{"compound": "tetragonal Cd2MgO6Sn3", "space_group": "P4mm", "system": "at 1.5 GPa", "method": "optB88-vdW", "hole effective mass (harmonic mean over directions) [m0]": 0.822}
{"compound": "S2SnTe2Zr", "system": "two-dimensional crystal", "method": "rev-vdW-DF2", "calculated band gap [eV]": 0.00}